Calculated properties

a-SiO2 slab with 4.1 surface OH per nm², MoO2Br2 adsorbed on a full inhibitor layer of (dimethylamino)trimethylsilane (bound by SiMe3(NMe2) + H* → SiC3H9* + C2H7N; 2.8 per nm²), less one molecule per cell,, 1.45 nm² cell, gas at 10 Pa
functional: transition-state theory on HSE06-D3(BJ)//r2SCAN+rVV10
remark: not checked against measurements; one patch of a glass that a learned potential made; the slab has a lower form; with estimated vibrations
log10 of the equilibrium site occupancy (fraction of sites) by the intact molecule at 400 °C, neglecting reactions: -8.6

amorphous Si3N4 with 4.3 NH2 and 4.3 NH per nm², carrying the product of Mo(C6H6)2 → Mo(C6H6)* + C6H6, H2 adsorbed, 1.16 nm² cell, gas at 10 Pa
functional: transition-state theory on HSE06-D3(BJ)//r2SCAN+rVV10
remark: not checked against measurements; includes a rearrangement of the surface; one patch of a glass that a learned potential made; the adsorbed molecule has a nearly broken bond; the precursor's own reaction is doubtful; the slab has a lower form
log10 of the equilibrium site occupancy (fraction of sites) by the intact molecule at 250 °C, neglecting reactions: -9.0